GeSi13C2 (Cm, #8), P atom occupying a Si lattice site (site 1 of 10), site fraction 1/26 by r2SCAN -> mean density of states in a window of roughly ±0.4 eV centred on E_F 0.114 states/eV per atom
NbMo3Se6Te2 (P1, #1), P atom occupying a Se lattice site (site 1 of 6), site fraction 1/12 by HSE06+D3(BJ) (remark: doubtful: the average over energy may be far from the value at the Fermi level itself, and can even change the other way) -> mean density of states in a window of roughly ±0.4 eV centred on E_F 0.243 states/eV per atom
NbSnS3Se (P3m1, #156), As atom occupying a S lattice site (site 6 of 6), site fraction 1/18 by HSE06+D3(BJ) -> substitutional energy 1.51 eV
Ti-Sn compound Ti3Sn (Pm-3m, #221), Bi atom occupying a Sn lattice site, site fraction 1/8 by r²SCAN+SOC (remark: doubtful: it includes the strain energy of another functional's geometry) -> substitutional energy 0.84 eV
Ti-Mn-Rh-Sn compound TiMnRhSn (F-43m, #216), neutral Sn monovacancy, 32 atoms/cell by r2SCAN (remark: doubtful: the moment doesn't fit the electron count, so bands are partly filled on this k-mesh) -> total spin magnetic moment of the cell 22.11 μB, largest atomic spin magnetic moment 3.277 μB
Pt-Ni compound PtNi2 (Cmcm, #63) by r2SCAN -> mean density of states in a window of roughly ±0.2 eV centred on E_F 1.112 states/eV per atom, spin polarization ratio near the Fermi energy -76.15 %, largest atomic spin magnetic moment 0.892 μB
Pb5S3Se2 (C2/m), (110) surface, 8.0 Å film by r²SCAN+SOC -> calculated smallest direct gap 0.932 eV
Ta-Mo-Cr compound Ta3Mo4Cr (P4/mmm, #123), (110)-oriented surface, thickness t = 6.7 Å by HSEsol (remark: doubtful: it includes the strain energy of another functional's geometry) -> E_surf 3.37 J/m^2
NaAg2SbBr6 (R3), neutral Ag interstitial, 30-atom cell, from the pure elements by PBEsol -> energy of formation 1.71 eV
Li4Ga4S4Te3Se (P1, #1) by HSE06 -> formation energy referenced to the Cc phases of LiGaSTe and LiGaSSe 4.889 meV/atom
Ba2SiTeS3 (Cc, #9) by r2SCAN -> formation enthalpy -1.71 eV atom⁻¹
La-Fe-Sn compound LaFeSn3 (I4mm, #107), (100)-oriented surface, thickness t = 9.3 Å by HSE06 (remark: doubtful) -> vacuum work function 3.76 eV
VH4O2ICl (Cm) by AM05 (remark: not the ground state) -> magnetic moment 0.33 μB per atom
WMo2S5Te (Cm, #8), two-dimensional structure, 2-layer-thick film by HSE06+D3(BJ) -> calculated band gap 1.16 eV
La-Ru-In compound LaRuIn (P-62m, #189) by PBEsol -> lowest zone-center optical phonon frequency (negative if imaginary) 49.77 1/cm
Fe5Ir (Cmmm), (010) surface, 4.3 Å film by PBEsol -> vacuum work function 3.86 eV